Computed values

Task: estimate the r²SCAN result for HfFeNiAl in F-43m.
Answer: unscreened plasma energy of free electrons 3.63 eV, lowest plasmon 17.12 eV, sunlight absorbed by an opaque piece 49 %, daylight through a 10 nm film 30 % and mean interband ε2 from 800 to 2500 nm 29

Task: estimate the r²SCAN result for Ni7InAs2 in I4/mmm.
Answer: unscreened plasma energy of free electrons 3.83 eV, least unscreened plasma energy over polarisations 3.73 eV, lowest plasmon 16.60 eV, plasmonic quality −ε1/ε2 at 633 nm 0.46, sunlight absorbed by an opaque piece 37 % and daylight through a 10 nm film 29 %

Q: What does r²SCAN+rVV10 give for the tin bismuth antimonide Sn₅BiSb₄ in I4/mmm, no. 139?
A: The unscreened plasma energy of free electrons is 8.37 eV, the least unscreened plasma energy over polarisations is 8.25 eV, the lowest plasmon is 4.99 eV, the width of clear window above plasmon is 0.00 eV, the plasmonic quality −ε1/ε2 at 633 nm is 1.8 and the sunlight absorbed by an opaque piece is 15 %.

Q: What does r²SCAN give for Zr2Ag2Al in Cmmm?
A: The unscreened plasma energy of free electrons is 3.97 eV, the least unscreened plasma energy over polarisations is 2.33 eV, the lowest plasmon is 12.81 eV, the plasmonic quality −ε1/ε2 at 633 nm is 0.09, the sunlight absorbed by an opaque piece is 41 % and the daylight through a 10 nm film is 21 %.

Q: What does r²SCAN give for LaMnRuC2 in I-4m2?
A: The unscreened plasma energy of free electrons is 3.61 eV, the least unscreened plasma energy over polarisations is 2.75 eV, the lowest plasmon is 11.92 eV, the sunlight absorbed by an opaque piece is 48 %, the daylight through a 10 nm film is 25 % and the width of hyperbolic range is 0.00 eV.

Task: estimate the r²SCAN result for Sc₈GeP₃Te₄ in R3̄m, no. 166.
Answer: unscreened plasma energy of free electrons 3.37 eV, least unscreened plasma energy over polarisations 2.19 eV, lowest plasmon 17.00 eV, sunlight absorbed by an opaque piece 61 %, daylight through a 10 nm film 41 % and width of hyperbolic range 0.25 eV

Q: What does r²SCAN give for the Sc-Ru-Ir compound Sc₆RuIr₅ in Cmmm, no. 65?
A: The unscreened plasma energy of free electrons is 4.76 eV, the least unscreened plasma energy over polarisations is 4.65 eV, the lowest plasmon is 11.71 eV, the plasmonic quality −ε1/ε2 at 633 nm is 0.70, the sunlight absorbed by an opaque piece is 39 % and the daylight through a 10 nm film is 39 %.

Task: estimate the r²SCAN result for Ba₂Pt₆SbP in C2/m, no. 12.
Answer: unscreened plasma energy of free electrons 3.55 eV, least unscreened plasma energy over polarisations 3.34 eV, lowest plasmon 11.57 eV, plasmonic quality −ε1/ε2 at 633 nm 0.00, sunlight absorbed by an opaque piece 45 % and daylight through a 10 nm film 27 %

Task: estimate the r²SCAN+rVV10 result for BaNiSi in P4/nmm.
Answer: unscreened plasma energy of free electrons 3.75 eV, least unscreened plasma energy over polarisations 1.90 eV, lowest plasmon 10.48 eV, plasmonic quality −ε1/ε2 at 633 nm 0.12, sunlight absorbed by an opaque piece 49 % and daylight through a 10 nm film 47 %

Q: What does r²SCAN give for Sc2SnP in Cmcm?
A: The unscreened plasma energy of free electrons is 2.95 eV, the least unscreened plasma energy over polarisations is 2.36 eV, the lowest plasmon is 15.91 eV, the sunlight absorbed by an opaque piece is 56 %, the daylight through a 10 nm film is 28 % and the width of hyperbolic range is 0.00 eV.

Task: estimate the r²SCAN result for TiFe3Co4 in Pmmm.
Answer: unscreened plasma energy of free electrons 4.07 eV, least unscreened plasma energy over polarisations 3.49 eV, lowest plasmon 15.98 eV, sunlight absorbed by an opaque piece 42 %, daylight through a 10 nm film 16 % and width of hyperbolic range 0.00 eV

Q: What does r²SCAN give for Pd5Au2In in I4/mmm?
A: The unscreened plasma energy of free electrons is 4.27 eV, the least unscreened plasma energy over polarisations is 3.59 eV, the plasmonic quality −ε1/ε2 at 633 nm is 0.49, the sunlight absorbed by an opaque piece is 33 %, the daylight through a 10 nm film is 26 % and the width of hyperbolic range is 0.00 eV.